Crystal, Space group, Theory, Result
BaCa2O3, P-3m1, r2SCAN shifted to the HSE06 gap, direct absorption edge (α = 1 μm⁻¹) 4.09 eV; calculated onset energy in excess of the band gap E_g 0.22 eV; direct absorption edge (α = 10 μm⁻¹) 4.50 eV; α at 589 nm (direct transitions only) 0.00 per μm; photovoltaic efficiency limit of a 0.5 μm film from direct optical transitions 0.0 %
K8OI3Br3, No. 166, r2SCAN+rVV10, nearest-neighbour bond length d(K–O) 2.64 Å; nearest-neighbour bond length d(K–Br) 3.25 Å; nearest-neighbour bond length d(K–I) 3.43 Å
C15H14O2, No. 2, r2SCAN+rVV10 shifted to the HSE06 gap, n(0) 1.77; high-frequency dielectric constant ε_∞ 3.12; optical constant n at 589 nm 1.81; long-wavelength Δn 0.339; optical anisotropy Δn (589 nm) 0.385; Abbe number 22
CrSbSe4, No. 12, r2SCAN+rVV10, formation energy per atom -0.47 eV/atom
V2CrTe4, No. 12, r2SCAN, unsigned quadrupole coupling constant (QCC) of V 1.82 MHz; highest zero-field quadrupole resonance frequency of the V nuclei 0.391 MHz
Mo3V3Si2, No. 25, r2SCAN, V/N 13.7 A^3/atom
SrGeV2O8, No. 12, r2SCAN, 11 component of the elastic stiffness tensor in Voigt notation 91.5 GPa; 12 component of the elastic stiffness tensor in Voigt notation 48.7 GPa; 13 component of the elastic stiffness tensor in Voigt notation 29.1 GPa; 22 component of the elastic stiffness tensor in Voigt notation 201 GPa; 23 component of the elastic stiffness tensor in Voigt notation 58.3 GPa; 33 component of the elastic stiffness tensor in Voigt notation 125 GPa
Ga4AuY5, No. 123, r2SCAN, imaginary dielectric function ε_2 (interband only) at 0.5 eV 44; imaginary dielectric function ε_2 (interband only) at 0.75 eV 38; imaginary dielectric function ε_2 (interband only) at 1 eV 32; imaginary dielectric function ε_2 (interband only) at 1.25 eV 42; imaginary dielectric function ε_2 (interband only) at 1.5 eV 33; imaginary dielectric function ε_2 (interband only) at 2 eV 25